Simulation summary

Crystal  Symmetry  Case  lab value  Method  Result
Cu2MnSnS4  Fmm2, no. 42  -  -  r2SCAN  v_t (polycrystal) 2.409 km s⁻¹; Θ_D (elastic) 295.3 K
HP-clinoenstatite MgSiO3  -  +1% equibiaxial strain in (100)  unstrained MgSiO3 (enstatite, Pbca): band gap = 8.8 eV (300 K, normal-incidence specular reflectance)  r2SCAN  theoretical E_g 5.47 eV
Rh3Cu2Ag2  Cmcm, no. 63  -  -  LDA  electronic density of states near the Fermi level (within about 0.4 eV) 0.973 states/eV per atom; maximum site-projected spin moment 0.001 μB
Pb5SnTe6  C2/m, no. 12  -  -  WC  hole effective mass (harmonic mean over directions) 0.096 mₑ